DFT results

DFT-r2SCAN gives the As_2O≡Ga• defect near the interface of Al2O3 on cation-ended In0.5Ga0.5As(001) (0.5 Å into the In0.5Ga0.5As from interface 2, the lower cation-terminated (001) face of In0.5Ga0.5As against Al2O3, total charge 0, reaction: Ga-H → bare Ga + H in a nearby bond) (remark: one path at one site in one model; the bonds that change differ from those named; not checked against measurements) a forward barrier of 1.07 eV.
DFT-r2SCAN gives •Si≡(Ge,O,Si) dangling bond near the interface of the HfO2/SiO2/Si0.75Ge0.25(001) stack with the Si0.75Ge0.25 strained to Si (0.6 Å into the Si0.75Ge0.25 from interface 1, the upper (001) face of Si0.75Ge0.25 against SiO2, total charge -1, reaction: Si-H + H in a bond of the channel → bare Si + H2) (remark: one path at one site in one model; the bonds that change differ from those named; an end point may not be fully relaxed; more than one step, with one saddle converged; the same calculation in HSE06 missed its lab check) a forward barrier of 0.12 eV.
DFT-HSE06 gives an O vacancy near the interface of nitrided SiO2 on Si(001) (1.2 Å into the amorphous SiO2 from interface 1, total charge 0, reaction: Si-Si + H2 → Si-H + H-Si) (remark: one path at one site in one model; not checked against measurements) a forward barrier of 2.36 eV, a reverse barrier of 2.17 eV and a reaction energy (final less initial state) of 0.19 eV.
RPBE predicts that a threefold-coordinated N with a dangling bond (bonded to three Ga) near SiO2/GaN interfaces on polar GaN faces (0.9 Å into the GaN from interface 2, the N face, (000-1), of GaN against SiO2, total charge 0, reaction: N• + H2 → N-H + H) (remark: one path at one site in one model; a higher saddle may be missing; not checked against measurements) has a forward barrier of 1.36 eV and a reverse barrier of 1.57 eV.
HISS predicts that a near-interface N dangling bond with mixed back bonds (two Si, one Ga) for Si3N4 on polar-oriented GaN (1.3 Å into the amorphous Si3N4 from interface 1, the Ga face, (0001), of GaN against Si3N4, total charge 0, reaction: N-H + H′2 → N-H′ + HH′) (remark: one path at one site in one model; an end point may not be fully relaxed; more than one step, with one saddle converged; not checked against measurements) has a forward barrier of 1.28 eV.
DFT-r2SCAN gives a regular Si-O bond near the interface of SiO2 on the polar faces of 4H-SiC (0.1 Å into the amorphous SiO2 from interface 1, the Si face, (0001), of 4H-SiC against SiO2, total charge 0, reaction: Si-O + H2O → Si-OH + H-O) (remark: one path at one site in one model; the bonds that change differ from those named; more than one step, with one saddle converged; not checked against measurements) a forward barrier of 5.22 eV and a reverse barrier of 0.18 eV.
DFT-HSE06 gives near-interface oxygen vacancy in a-HfO2/a-InGaZn4O7 (0.6 Å into the amorphous InGaZn4O7 from interface 1, total charge +1, reaction: H in the O vacancy → the vacancy + H on a nearby anion) (remark: one path at one site in one model; not checked against measurements) a forward barrier of 0.96 eV, a reverse barrier of 0.13 eV and a reaction energy (final less initial state) of 0.83 eV.
DFT-HSE06 predicts that a near-interface Si dangling bond backed by three O, SiO2 on Si0.75Ge0.25(110) strained to Si (4.3 Å into the amorphous SiO2 from interface 2, total charge +1, reaction: Si-H + H on an anion → bare Si + H2) (remark: one path at one site in one model; this method missed its lab check) has a forward barrier of 0.95 eV, a reverse barrier of 0.18 eV and a reaction energy (final less initial state) of 0.76 eV.
r2SCAN+rVV10 gives oxygen vacancy near the a-SiO2/a-InGaZnO4 interface (model 2) (5.3 Å into the amorphous SiO2 from interface 2, total charge 0, reaction: Si-Si + H2 → Si-H + H-Si) (remark: one path at one site in one model; may include a change elsewhere in the stack; not checked against measurements) a forward barrier of 1.54 eV, a reverse barrier of 3.51 eV and a reaction energy (final less initial state) of -1.97 eV.
DFT-r2SCAN gives an O vacancy near the interface in HfO2/SiO2/Si(001) (0.3 Å into the Si from interface 1, the upper (001) face of Si against SiO2, total charge 0, reaction: Si-Si + H2 → Si-H + H-Si) (remark: one path at one site in one model; not checked against measurements) a forward barrier of 2.35 eV, a reverse barrier of 1.47 eV and a reaction energy (final less initial state) of 0.88 eV.
DFT-r2SCAN predicts that a Si dangling bond (backed by three Si, a centre of the Pb family) near the interface of Si4O5N2/Si(001) interface (0.9 Å into the Si from interface 1, total charge +1, reaction: Si-H + H on an anion → bare Si + H2) (remark: one path at one site in one model; the H2 is bound to the site; the same calculation in HSE06 missed its lab check) has a forward barrier of 0.99 eV, a reverse barrier of 0.24 eV and a reaction energy (final less initial state) of 0.75 eV.
r2SCAN+rVV10 gives Al2O3/Si(001) interface with a nearby oxygen vacancy (0.2 Å into the amorphous Al2O3 from interface 1, the upper (001) face of Si against Al2O3, total charge 0, reaction: among the atoms of the O vacancy + H2, a step that breaks Si-Si, Al-O, O-Al, O-Al and H-H and forms Si-H, Si-H, Si-H and Al-H) (remark: one path at one site in one model; a more direct path may be much lower; not checked against measurements) a forward barrier of 1.74 eV and a reverse barrier of 1.19 eV.